Simulation summary

Pt(111) without adsorbates, one impact of a neutral 6.8 eV Xe atom, incident at 45° from the normal, on a line that passes 1.17 Å from Pt at the top and 1.94 Å from Pt at the top, slab at 0 K, depths below the host's highest atom, negative above it | r²SCAN molecular dynamics (remark: one trajectory, not a mean) | kinetic energy of the slab (at 1.3 fs): 0.00 eV | kinetic energy of the slab (at 24 fs): 0.00 eV | kinetic energy of the slab (at 44.4 fs): 0.00 eV | kinetic energy of the slab (at 64.9 fs): 0.00 eV | kinetic energy of the slab (at 85.9 fs): 0.02 eV | kinetic energy of the slab (at 108.7 fs): 0.27 eV
Br-passivated 2×1 Si(100) surface with each dimer atom capped by a single Br, one impact of a neutral 25 eV Ar atom, incident along the normal, on a line that passes 0.93 Å from Br 2.1 Å above the top and 0.70 Å from Si at the top, slab at 0 K, depths below the host's highest atom, negative above it | r²SCAN molecular dynamics (remark: one trajectory, not a mean) | kinetic energy of the slab (at 201.9 fs): 7.21 eV | kinetic energy of the slab (at 495.9 fs): 4.89 eV
W(100) without adsorbates, one impact of a neutral 15 eV He atom, incident along the normal, on a line that passes 1.63 Å from W at the top and 1.06 Å from W 1.5 Å below the top, slab at 0 K, depths below the host's highest atom, negative above it | r²SCAN molecular dynamics (remark: one trajectory, not a mean) | kinetic energy of the slab (at 0.5 fs): 0.00 eV | kinetic energy of the slab (at 2.9 fs): 0.00 eV | kinetic energy of the slab (at 5.3 fs): 0.00 eV | kinetic energy of the slab (at 7.8 fs): 0.00 eV | kinetic energy of the slab (at 10.4 fs): 0.00 eV | kinetic energy of the slab (at 13.2 fs): 0.02 eV